Compound & Symmetry & Case & Functional & Remark & Total spin moment m$_s$ of the cell [μ_B] \\
\hline
K2AuSb & Cmcm & neutral K interstitial, 32-atom cell & DD-r2SCANH & doubtful & 1 \\